DFT results

Q: What does SevenNet-0 (machine-learned potential) give for CoPd3Si8 (No. 221)?
A: The frequency of the lowest Γ-point optical mode (negative values denote imaginary frequencies) is 10.73 cm-1.

Task: estimate the HISS result for TiRhCo2 (I4/mmm) (at 4.5 GPa).
Answer: frequency of the lowest Γ-point optical mode (negative values denote imaginary frequencies) 29.27 cm-1

Task: estimate the DFT-PBEsol result for Pd3Se2 (No. 155) (at p = 2.5 GPa).
Answer: frequency of the lowest Γ-point optical mode (negative values denote imaginary frequencies) 125.0 cm-1

Q: What does CHGNet 0.3.0 (machine-learned potential) give for Zr3Sn (No. 194)?
A: The frequency of the lowest Γ-point optical mode (negative values denote imaginary frequencies) is 33.26 cm-1.